Computed values

We ran PBE0-D3(BJ)/SMD//B3LYP-D4 on wet-chemical scission of the organosilicate low-k model compound Si(OSiH₃)₂(OH)–CH₃ at its Si–C bond by F⁻ plus NH₄⁺ in aqueous medium (3 further explicit waters, etchant at 1 mol/L, its parts already together, direct path with no adduct) (remark: this method missed its lab check) and found that its Gibbs free energy barrier at 25 °C (largest rise from the reactants or any preceding minimum) is 179.7 kJ mol⁻¹ and its log10 of the pseudo-first-order Eyring rate constant per bond in s⁻¹ at 25 °C and 1 mol/L preassociated etchant is -18.7. When the aqueous cleavage of the Ge-S bond of GeH2(OH)-SGeH3 (a cluster model of GeS2) by water (3 further explicit waters, in pure water, an alternative to the lowest path found, associative path) is calculated with PBE0-D3(BJ)/SMD//B3LYP-D4 (remark: this method missed its lab check; rough, as a constrained structure stands in for a saddle), the Gibbs free energy barrier at 25 °C (largest rise from the reactants or any preceding minimum) is 90.9 kJ mol⁻¹. We ran ωB97M-V/SMD//B3LYP-D4 on the aqueous oxidation of the Si-H bond of Si(SiH3)(NH2)(OH)-H (a cluster model of silicon with nitrogen) by HO2⁻ (3 further explicit waters, etchant at 1 mol/L, multistep oxidation) (remark: this method missed its lab check; probably overstates the barrier, as another protonated group would leave first; B3LYP-D4 and ωB97M-V disagree, so the saddle may be misplaced; probably too high, as this functional overestimates saddles with a long O-O bond) and found that its Gibbs free energy barrier at 25 °C (largest rise from the reactants or any preceding minimum, including off-path minima) is 65.2 kJ mol⁻¹ and its log₁₀(k_TST/s⁻¹) per bond (25 °C, [etchant] = 1 M) is 1.4.